Relaxed structures from a DFT study of the reaction As4(g) → As4* (adsorption of a growth species) on clean AlAs(110)

They can include metastable forms, forms that only their symmetry keeps from distorting, and reference structures, such as a clean host or a free molecule. Many lattices were held, and may come from another functional. Learned potentials proposed many of the starting structures, and made any amorphous part.

A slab (30 Al, 34 As and 12 H atoms), relaxed in r2SCAN+rVV10 with the first 24 atoms held:
76
Lattice="12.0183 0 0 0 11.331 0 0 0 25" pbc="T T F"
H 0 0.912 6
H 4.006 0.912 6
H 8.012 0.912 6
H 2.003 3.366 6.041
H 6.009 3.366 6.041
H 10.015 3.366 6.041
H 0 6.578 6
H 4.006 6.578 6
H 8.012 6.578 6
H 2.003 9.031 6.041
H 6.009 9.031 6.041
H 10.015 9.031 6.041
Al 0 0 7.29
Al 4.006 0 7.29
Al 8.012 0 7.29
As 2.003 4.249 7.29
As 6.009 4.249 7.29
As 10.015 4.249 7.29
Al 0 5.665 7.29
Al 4.006 5.665 7.29
Al 8.012 5.665 7.29
As 2.003 9.915 7.29
As 6.009 9.915 7.29
As 10.015 9.915 7.29
As 0.001 1.347 9.314
As 4.006 1.346 9.315
As 8.011 1.349 9.312
Al 2.003 2.762 9.266
Al 6.008 2.763 9.266
Al 10.015 2.762 9.265
As 0 7.013 9.316
As 4.006 7.013 9.316
As 8.012 7.005 9.323
Al 2.003 8.424 9.265
Al 6.012 8.422 9.262
Al 10.012 8.421 9.262
As 2.003 4.165 11.293
As 6.008 4.165 11.29
As 10.015 4.163 11.288
Al 4.007 5.593 11.293
Al 8.012 5.589 11.31
Al 12.016 5.592 11.293
As 2.004 9.812 11.3
As 6.009 9.818 11.29
As 10.015 9.819 11.288
Al 0.003 11.244 11.28
Al 4.005 11.246 11.283
Al 8.011 11.246 11.275
As -0.001 1.368 13.267
As 4.009 1.368 13.272
As 8.009 1.369 13.261
As 4.014 7.022 13.309
As 8.014 7.008 13.314
As 12.011 7.021 13.31
Al 2.004 2.783 13.357
Al 6.014 2.794 13.357
Al 10.009 2.787 13.35
Al 2.003 8.437 13.378
Al 6.024 8.445 13.363
Al 10.001 8.446 13.359
Al 4.018 5.148 14.839
Al 12.011 5.142 14.835
Al 0.015 10.862 14.819
Al 3.992 10.859 14.823
Al 8.009 10.869 14.817
Al 8.022 5.352 15.107
As 2.006 3.993 15.497
As 6.019 3.981 15.496
As 10.013 3.969 15.489
As 2.002 9.682 15.506
As 6.006 9.708 15.484
As 10.018 9.714 15.476
As 6.871 6.764 17.384
As 9.363 6.78 17.376
As 8.121 8.203 18.876
As 8.13 5.758 19.206

A slab (30 Al, 34 As and 12 H atoms), relaxed in r2SCAN+rVV10 with the first 24 atoms held:
76
Lattice="12.0183 0 0 0 11.331 0 0 0 25" pbc="T T F"
H 0 0.912 6
H 4.006 0.912 6
H 8.012 0.912 6
H 2.003 3.366 6.041
H 6.009 3.366 6.041
H 10.015 3.366 6.041
H 0 6.578 6
H 4.006 6.578 6
H 8.012 6.578 6
H 2.003 9.031 6.041
H 6.009 9.031 6.041
H 10.015 9.031 6.041
Al 0 0 7.29
Al 4.006 0 7.29
Al 8.012 0 7.29
As 2.003 4.249 7.29
As 6.009 4.249 7.29
As 10.015 4.249 7.29
Al 0 5.665 7.29
Al 4.006 5.665 7.29
Al 8.012 5.665 7.29
As 2.003 9.915 7.29
As 6.009 9.915 7.29
As 10.015 9.915 7.29
As 4.009 1.35 9.31
As 8.011 1.343 9.318
As 12.017 1.352 9.31
Al 2.004 2.764 9.267
Al 6.012 2.765 9.269
Al 10.012 2.763 9.265
As -0.001 7.001 9.328
As 4.005 7.009 9.321
As 8.013 7.016 9.313
Al 1.998 8.417 9.255
Al 6.008 8.422 9.263
Al 10.02 8.422 9.265
As 2.004 4.161 11.294
As 6.012 4.172 11.293
As 10.01 4.17 11.282
Al -0.001 5.586 11.32
Al 4.002 5.593 11.304
Al 8.014 5.6 11.292
As 1.999 9.827 11.271
As 6.009 9.806 11.3
As 10.016 9.81 11.302
Al 4.014 11.241 11.269
Al 8.011 11.24 11.287
Al 12.009 11.25 11.273
As 4.015 1.38 13.241
As 12.007 1.393 13.248
As 8.017 1.364 13.272
As 3.988 7.017 13.33
As 8.016 7.023 13.31
As 12.013 6.964 13.349
Al 1.97 8.432 13.311
Al 2.004 2.797 13.367
Al 6.02 2.795 13.359
Al 10.007 2.817 13.355
Al 6.004 8.431 13.378
Al 10.041 8.424 13.374
Al 4.1 10.901 14.802
Al 8.014 10.859 14.826
Al 11.955 10.907 14.803
Al 3.99 5.133 14.864
Al 8.02 5.156 14.852
Al 0.031 5.347 15.251
As 2.016 9.819 15.384
As 2.021 3.938 15.508
As 6.013 3.992 15.503
As 10.006 3.989 15.489
As 6.028 9.673 15.517
As 10.011 9.685 15.507
As 1.065 7.417 16.705
As 11.698 5.615 18.056
As 11.687 7.991 18.573
As 1.688 6.631 18.925

A slab (30 Al, 34 As and 12 H atoms), relaxed in r2SCAN+rVV10 with the first 24 atoms held:
76
Lattice="12.0183 0 0 0 11.331 0 0 0 25" pbc="T T F"
H 0 0.912 6
H 4.006 0.912 6
H 8.012 0.912 6
H 2.003 3.366 6.041
H 6.009 3.366 6.041
H 10.015 3.366 6.041
H 0 6.578 6
H 4.006 6.578 6
H 8.012 6.578 6
H 2.003 9.031 6.041
H 6.009 9.031 6.041
H 10.015 9.031 6.041
Al 0 0 7.29
Al 4.006 0 7.29
Al 8.012 0 7.29
As 2.003 4.249 7.29
As 6.009 4.249 7.29
As 10.015 4.249 7.29
Al 0 5.665 7.29
Al 4.006 5.665 7.29
Al 8.012 5.665 7.29
As 2.003 9.915 7.29
As 6.009 9.915 7.29
As 10.015 9.915 7.29
As -0.001 1.35 9.311
As 8.013 1.343 9.317
As 4.008 1.351 9.31
Al 2.003 2.764 9.267
Al 6.012 2.763 9.263
Al 10.013 2.763 9.267
As 0 7.011 9.319
As 4.006 7.002 9.328
As 8.011 7.017 9.313
Al 2.007 8.418 9.257
Al 6.003 8.423 9.265
Al 10.015 8.423 9.262
As 2.001 4.162 11.294
As 6.014 4.17 11.279
As 10.011 4.169 11.293
Al 0.002 5.592 11.299
Al 4.005 5.585 11.318
Al 8.011 5.599 11.29
As 2.005 9.826 11.277
As 6.005 9.812 11.303
As 10.013 9.81 11.298
Al 8.011 11.241 11.285
Al 12.01 11.242 11.271
Al 4.011 11.252 11.276
As 12.012 1.379 13.247
As 4.014 1.394 13.253
As 8.007 1.362 13.273
Al 6.018 2.814 13.35
As 0.013 7.021 13.32
As 4.008 6.972 13.343
As 8.007 7.026 13.305
Al 2.031 8.434 13.323
Al 2.001 2.801 13.369
Al 10.005 2.792 13.36
Al 5.983 8.428 13.374
Al 10.018 8.435 13.373
Al 8.007 5.16 14.846
Al 4.06 10.902 14.803
Al 8.01 10.856 14.826
Al 11.938 10.895 14.807
Al 0.011 5.143 14.857
Al 3.984 5.342 15.224
As 1.993 9.805 15.401
As 1.983 3.954 15.508
As 6.022 3.99 15.482
As 10.011 3.996 15.501
As 6.011 9.685 15.507
As 9.999 9.673 15.514
As 3.035 7.386 16.774
As 4.348 5.545 18.09
As 4.355 7.889 18.724
As 2.317 6.533 18.937

A slab (30 Al, 34 As and 12 H atoms), relaxed in r2SCAN+rVV10 with the first 24 atoms held:
76
Lattice="12.0183 0 0 0 11.331 0 0 0 25" pbc="T T F"
H 0 0.912 6
H 4.006 0.912 6
H 8.012 0.912 6
H 2.003 3.366 6.041
H 6.009 3.366 6.041
H 10.015 3.366 6.041
H 0 6.578 6
H 4.006 6.578 6
H 8.012 6.578 6
H 2.003 9.031 6.041
H 6.009 9.031 6.041
H 10.015 9.031 6.041
Al 0 0 7.29
Al 4.006 0 7.29
Al 8.012 0 7.29
As 2.003 4.249 7.29
As 6.009 4.249 7.29
As 10.015 4.249 7.29
Al 0 5.665 7.29
Al 4.006 5.665 7.29
Al 8.012 5.665 7.29
As 2.003 9.915 7.29
As 6.009 9.915 7.29
As 10.015 9.915 7.29
As 4.005 1.349 9.312
As 8.011 1.347 9.314
As 12.015 1.347 9.315
Al 2.001 2.762 9.266
Al 6.008 2.762 9.264
Al 10.013 2.763 9.266
As 4.004 7.005 9.323
As 8.01 7.013 9.317
As 12.016 7.013 9.315
Al 2.004 8.421 9.262
Al 6.004 8.422 9.262
Al 10.013 8.425 9.265
As 1.999 4.164 11.291
As 6.006 4.164 11.286
As 10.011 4.166 11.292
Al 4.003 5.589 11.309
Al 8.007 5.593 11.295
Al 12.016 5.593 11.293
As 2 9.817 11.29
As 6.007 9.819 11.29
As 10.013 9.813 11.301
Al 4.002 11.246 11.276
Al 8.012 11.245 11.28
Al 12.015 11.246 11.284
As 0.001 1.37 13.274
As 3.997 1.37 13.262
As 8.008 1.369 13.266
Al 5.998 2.786 13.348
As 0.003 7.022 13.308
As 4.005 7.009 13.313
As 8 7.019 13.314
Al 2.006 2.8 13.362
Al 10.013 2.783 13.356
Al 2.014 8.444 13.362
Al 5.992 8.447 13.363
Al 10.01 8.437 13.378
Al 8.004 5.137 14.837
Al 0.01 5.15 14.842
Al 3.998 10.871 14.818
Al 8.02 10.864 14.82
Al 11.998 10.86 14.823
Al 4.018 5.356 15.108
As 2.013 3.99 15.503
As 6.004 3.965 15.487
As 10.019 3.99 15.497
As 1.994 9.708 15.482
As 6.006 9.715 15.48
As 10.008 9.683 15.505
As 2.947 6.807 17.371
As 5.436 6.756 17.392
As 4.218 8.175 18.914
As 4.16 5.722 19.183
